wurtzite aluminum nitride (P6$_{3}$mc, hexagonal), P$_{\mathrm{Al}}$ defect, charge -1, spin 1/2, about Cs symmetry, nucleus: N with 1 P at 1.77 Å and 3 Al at 1.88 to 1.95 Å, 1.77 Å from the atom with the most spin, mean of 2 alike / HSE (remark: this charge is never the stable one) / principal ¹⁴N hyperfine value (smallest in size): -0.35 MHz / principal ¹⁴N hyperfine value (middle in size): -1.20 MHz / principal ¹⁴N hyperfine value (largest in size): 6.69 MHz / core-polarization part of the isotropic ¹⁴N hyperfine coupling: -2.04 MHz